Simulation summary

formula & symmetry & measured & theory & formation energy per atom [eV/atom] \\
\hline
CaAl2HfO6 & Pmc21 & - & DFT-r2SCAN & -3.44 \\
Mg$_2$ScTi$_2$VN$_6$ & P3m1, no. 156 & - & DFT-PBEsol & -1.51 \\
NiPdGe & P4/nmm, no. 129 & - & DFT-r2SCAN & -0.44 \\
SrZnAl$_2$S$_5$ & Pna2$_1$, no. 33 & - & DFT-r2SCAN & -1.45 \\
CuCdSi$_3$As$_5$ & P6$_3$/mmc, no. 194 & - & r2SCAN+rVV10 & 0.13 \\
CuHfTaTe$_5$ & P-1, no. 2 & - & r2SCAN+rVV10 & -0.52 \\
WRu3 & P63/mmc & - & DFT-r2SCAN & -0.05 \\
Mn$_2$VTe$_5$ & C2/m, no. 12 & - & r2SCAN+rVV10 & -0.46 \\
SrIr$_5$Ge$_3$ & Pnma, no. 62 & - & DFT-r2SCAN & -0.40 \\
PdB3 & P-1 & - & DFT-r2SCAN & -0.05 \\
Co$_4$SbTe$_3$ & P6$_3$/mmc, no. 194 & - & DFT-r2SCAN & -0.03 \\
TaN & P-6m2, no. 187 & TaN (hexagonal): formation enthalpy = -251 kJ/mol, or -1.3 eV/atom (298 K) & DFT-PBEsol & -1.32 \\